AgAsS [Pnma], conduction-band electrons by r2SCAN + spin-orbit coupling (remark: The undoped crystal's own electrons and holes change the coefficient by 10 μV/K or more up to 10¹⁹ per cm³ at 300 K, up to 10¹⁹ at 600 K and up to 10²⁰ at 900 K, and the second set's often at heavier doping and lower temperature too. Those values hang on the gap, and on giving electrons and holes the same relaxation time. r2SCAN usually makes a gap too narrow. HSE06 gives these bands a gap of 0.60 eV) => peak relaxation-time-normalized power factor at room temperature 12 ×10¹⁰ W/(m K² s), peak relaxation-time-normalized power factor at 600 K 34 ×10¹⁰ W/(m K² s), peak relaxation-time-normalized power factor at 900 K 52 ×10¹⁰ W/(m K² s)
PdPt2Zn3 [P4/mmm] by DFT-r2SCAN => energy of the highest-frequency phonon mode 28 meV
Ca3WO6 [P21/c] by DFT-r2SCAN => mean force-constant self-term for Ca 137 N/m, mean force-constant self-term for W 603 N/m, mean force-constant self-term for O 201 N/m
CaHPO3·H2O [P21/c] by r2SCAN and r2SCAN+rVV10 => electronic dielectric constant 2.57, ε_0 − ε_∞ 3.66, refr. index 1.60, linear birefringence 0.036, below-bandgap Fresnel reflectance 0.054, high-frequency polarizability α_∞ 7.65 Å³ per formula unit
K2MnS2 [Ibam] by r2SCAN+rVV10 => mean force-constant self-term for K 35 N/m, mean force-constant self-term for Mn 123 N/m, mean force-constant self-term for S 91 N/m
RbZn4As3 [P4/mmm] by DFT-r2SCAN => E_hull 0.0 meV/atom, cohesive energy 2.30 eV atom⁻¹, ρ 5.29 g cm⁻³
AuSiP [R3m], at 300 K by DFT-r2SCAN => frequency at 50% cumulative lattice thermal conductivity for 100 nm grains 142 cm-1, frequency at 90% cumulative lattice thermal conductivity for 100 nm grains 228 cm-1
β-HfNCl, calculated at 600 K by r2SCAN+rVV10 => frequency at 50% cumulative lattice thermal conductivity for 100 nm grains 94 cm-1, frequency at 90% cumulative lattice thermal conductivity for 100 nm grains 203 cm-1